Within TM, MgMn2Se2Te [Imm2] (in the unit cell of MgZn2Se2Te) is found to have a largest spin moment on one atom of 4.348 μB.

Within PBEsol, BaRuAs [P4/nmm] is found to have a volume of 27.7 Å³ per atom.